Simulation summary

r2SCAN+rVV10 predicts that CoCp2 adsorbed on bare θ-TaN(0001), ending in Ta (1.12 intact molecules per nm²) (remark: partly dissociated, with a bond stretched by over 18%; the surface is metastable, as it has a lower form) has a shortest bond from adsorbate Co to surface Ta of 2.50 Å, a shortest bond from adsorbate C to surface Ta of 2.10 Å, a shortest bond from adsorbate H to surface Ta of 2.27 Å, a largest change in Co-C bond length on adsorption of 2.392 Å, a largest change in C-C bond length on adsorption of 0.154 Å and a largest change in C-H bond length on adsorption of 0.037 Å.